Simulation summary

crystal; space group; theory; splitting of the top two valence bands [eV]
AuAl5S8; F-43m, No. 216; DFT (r2SCAN); 0.00
La2PtO2; I4/mmm, No. 139; DFT (r2SCAN); 0.18
Sr2NbN3; C2/c, No. 15; DFT (r2SCAN); 0.06
BaGe(AsO4)2; C2/m, No. 12; DFT (r2SCAN); 0.04
CaGeS2; Pmc2_1, No. 26; DFT (r2SCAN); 0.05
C9H11N3O2; Cc, No. 9; r2SCAN+rVV10; 0.00
ZnInBrCl2; P2_1/m, No. 11; r2SCAN+rVV10; 0.20
ZrO(SO4); C2/c, No. 15; DFT (r2SCAN); 0.02